Calculated properties

Task: estimate the PBEsol result for Al5As2Sb3 in R3m.
Answer: mean electron effective mass 0.12 electron masses